Computed values

r²SCAN run on glassy InGaZnO4, Zn atom (bonded to 5 O; 3.88 Å from the defect) at interstitial H (charge -1; as H on metal; nearest metals Ga at 1.6 Å, In at 2.5 Å, In at 2.8 Å, In at 3.1 Å and Ga at 3.2 Å) (remark: not checked against measurements; a learned potential made the glass; usually not the lowest form at this charge; without the cell's charged background, about 0.2 eV higher per unit of positive charge; with the core hole its sign may differ) finished: initial-state Zn 1s core-level binding energy shift relative to the Zn average in the defect-free film = -0.20 eV, defect-induced initial-state shift in the Zn 1s binding energy of the same atom = -0.39 eV